## added Nb atom in a-Ti38B25N37, seeded in the largest open-volume sites and relaxed, site-averaged
DFT-r2SCAN results
remark: a learned potential made the glass
electrons lost by Nb at the lowest-barrier hop's transition state (Bader analysis): 1.41 e
VB(Nb) at the TS of the lowest-Ea hop: 13.6 Å^3
local magnetic moment of Nb at the transition state of the lowest-barrier jump: 0 Bohr magnetons
dNN(Nb) at the saddle point of the lowest-barrier hop: 2.04 Å

## α-cristobalite SiO2(101) with 4.9 single silanols per nm², reaction O-CrO2Cl* + H2O → O-CrO2(OH)* + HCl (co-reactant's ligand exchange; following O-H* + CrO2Cl2 → O-CrO2Cl* + HCl; the grafted Cr is bonded to one O of the surface), 1.63 nm² cell
rev-vdW-DF2//r2SCAN+rVV10 results
remark: not checked against measurements
pre-reaction adsorption energy, negative when bound: -0.63 eV
E(separated products) − E(separated reactants): 0.23 eV
E_rxn at the most stable site found (separated products vs. separated reactants): 0.10 eV
reaction energy ΔE, separated reactants → adsorbed products (before desorption): -0.11 eV
energy needed to release the adsorbed product into the gas phase: 0.34 eV

## bare MgO(100), surface O atom (bonded to Mg, and to C of the adsorbate; 2.0 Å above the adsorbate-free surface's top heavy atom) beside intact adsorbed Mo(CO)6, coverage 0.71 per nm²
r2SCAN on r2SCAN+rVV10 geometries results
remark: a bond of the surface opens
ground-state Bader charge of O: -1.28 e
O Bader charge (core-hole state, incl. hole charge): -0.77 e

## Ge, N–Al complex (NGe–AlGe), measured cell parameters, net charge -1, electron spin 1/2, defect symmetry close to Cs
PBEsol on HSE06 geometries results
remark: this charge is never the stable one
total aluminum spin population: 0.01 electrons
total germanium spin population: 0.88 electrons
total nitrogen spin population: 0.11 electrons

## amorphous indium tungsten zinc oxide (In:W:Zn = 3:1:2 in atomic ratio) with interstitial hydrogen, sample average
HSE06 (relaxed in HSE06) + transition-state theory with r2SCAN prefactors results
remark: a learned potential made the glass; the activation energy is too high, to judge by measurements on In-Ga-Zn oxides
activation energy for defect diffusion (charge +1, 100–400 °C): 1.17 eV

## adsorbate-free Ir(111), band of the antisymmetric deformation of CH3 bonded to C (2 modes per cell) at the reacting site before the step Et* + H* → C2H6 (earlier: C2H6 dissociates at a bond to H), supercell cross-section 1.0 nm²
rev-vdW-DF2 results
remark: such values missed their lab check in r2SCAN+rVV10
intensity-weighted band center in the harmonic approximation: 1394 1/cm

## wurtzite-type GaN with magnesium substituted on 12.5% and molybdenum on 4.17% of the cation sites, zero stress, single Ga40Mg6Mo2N48 SQS, homogeneous polarization switching via the nonpolar h-BN-like phase
r2SCAN+rVV10 results
remark: this method missed its lab check; real films switch at far lower fields
intrinsic Ec from the steepest slope of the path (forward): 30.3 MV/cm
intrinsic coercive field from max. dE/dP along the path, backward switching: 30.8 MV/cm

## ZnS (F-43m), S on Zn's site at the S core of the 30° Shockley partial, Burgers vector 1/6⟨112⟩, line along ⟨110⟩, glide plane (111), core structure: glide set, unreconstructed, one defect per 15.2 Å of line
DFT-r2SCAN results
remark: not checked against measurements
ε(+2/0) − E_VBM,bulk at the core: 1.04 eV
ε(0/-2) − E_VBM,bulk at the core: 2.11 eV
charge transition level ε(+1/0) in the bulk, relative to the VBM: 0.29 eV
charge transition level ε(0/-1) in the bulk, relative to the VBM: 1.50 eV
charge transition level ε(-1/-2) in the bulk, relative to the VBM: 1.82 eV